DFT results

| Crystal | Symmetry | Functional | Remark | ΔE_mix vs. P3 NaCaInF6 and P3 LiCaInF6 [meV atom⁻¹] |
|---|---|---|---|---|
| NaLiCa2In2F12 | P3 | SCAN0 | doubtful: it includes the strain energy of another functional's geometry | 2.515 |